GAM gives the Mg-Y-Al compound MgYAl4 in #164 (remark: doubtful: it includes the strain energy of another functional's geometry) a ΔEf of -0.14 eV/atom. GGA-PBEsol predicts that TiNbPd14 in Cmmm has a ΔEf of -0.35 eV/atom. r²SCAN predicts that ordered MoS0.5Se0.5Te in #12 (remark: doubtful: it includes the strain energy of another functional's geometry) has a ΔEf of -0.52 eV/atom. vdW-DF3-opt2 predicts that Y4PtIn3 in P4/mmm (remark: doubtful: it includes the strain energy of another functional's geometry) has a ΔEf of -0.72 eV/atom. GGA-PBEsol gives La4PtSeS2 in #74 a ΔEf of -1.84 eV/atom. r²SCAN gives the Zr-Ni-Ga compound Zr4NiGa in #124 a ΔEf of -0.40 eV/atom. r²SCAN gives yttrium scandium germanide (Y3ScGe8) in #21 a ΔEf of -0.51 eV/atom. r²SCAN+rVV10 gives W2SnS5Te in Cm a ΔEf of -0.52 eV/atom. GGA-PBEsol gives ordered PbS0.8Te0.2 in #71 a ΔEf of -0.49 eV/atom. LDA predicts that the Hf-Zr-Ga compound HfZr2Ga2 in #127 (remark: doubtful: it includes the strain energy of another functional's geometry) has a ΔEf of -0.55 eV/atom. r²SCAN+SOC gives zirconium tantalum silicide (Zr2Ta3Si4) in #14 (remark: doubtful: it includes the strain energy of another functional's geometry) a ΔEf of -0.87 eV/atom. HSE gives the V-Mo-Ir compound VMoIr10 in #44 (remark: doubtful: it includes the strain energy of another functional's geometry) a ΔEf of -0.26 eV/atom. r²SCAN gives the Y-Pt-In compound YPt2In in #11 a ΔEf of -1.04 eV/atom. GGA-PBEsol gives D024 ZrPt3 in P63/mmc a ΔEf of -1.07 eV/atom. In the lab, ZrPt3 (P63/mmc) shows a formation enthalpy of -552 kJ/mol (298 K). HSE predicts that Sc5CN4 in I4/m (remark: doubtful: it includes the strain energy of another functional's geometry) has a ΔEf of -1.67 eV/atom. HSE gives the Co-Ni-Cu compound Co3Ni3Cu in #176 (remark: doubtful: it includes the strain energy of another functional's geometry) a ΔEf of -0.02 eV/atom. LDA gives a 2D slab of ordered CuS0.5Te0.5 in #99 (layer number N = 1) (remark: doubtful: it includes the strain energy of another functional's geometry) a ΔEf of -0.06 eV/atom. LDA gives Ta2W2Mo in R-3m (remark: doubtful: it includes the strain energy of another functional's geometry) a ΔEf of -0.07 eV/atom. r²SCAN predicts that WMo2O8 in P-3m1 (remark: doubtful: it includes the strain energy of another functional's geometry) has a ΔEf of -2.09 eV/atom. PET-OMAD-S (machine-learned potential) gives Al5NAs3Sb in #8 a ΔEf of -0.40 eV/atom. WC gives ordered CsKTe0.5Se0.5 in #74 (remark: doubtful: it includes the strain energy of another functional's geometry) a ΔEf of -1.05 eV/atom. GGA-PBEsol gives the Ba-Zn-Sn-Pb compound Ba3Zn2Sn3Pb in #8 a ΔEf of -0.55 eV/atom. r²SCAN+rVV10 predicts that the Zr-Ni compound Zr5Ni2 in #15 has a ΔEf of -0.20 eV/atom. HSE predicts that Cd3HgBeSTe4 in #6 has a ΔEf of -0.47 eV/atom. SevenNet-0 (machine-learned potential) gives In2AsSb in P4/nmm a ΔEf of -0.01 eV/atom. PET-MAD-S 1.6 (machine-learned potential) gives the Rh-Au-Cu compound RhAu3Cu4 in #12 a ΔEf of -0.01 eV/atom. MS1 predicts that UNI in #129 (remark: doubtful: it includes the strain energy of another functional's geometry) has a ΔEf of -1.20 eV/atom. HSE gives the Pt-Ni-Pd compound Pt10NiPd in #8 (remark: doubtful) a ΔEf of -0.09 eV/atom. SevenNet-l3i5 (machine-learned potential) predicts that In6AlGaPtO8 in #216 has a ΔEf of -1.61 eV/atom. PET-OMat-S (machine-learned potential) predicts that TaHf2S4Se2 in #8 (remark: doubtful: it includes the strain energy of another functional's geometry) has a ΔEf of -1.16 eV/atom. r²SCAN+D3(BJ) gives Zr4S7Se in Cm a ΔEf of -1.84 eV/atom. HSE gives gold tin bismuth antimonide (Au6Sn2BiSb3) in #38 a ΔEf of -0.02 eV/atom.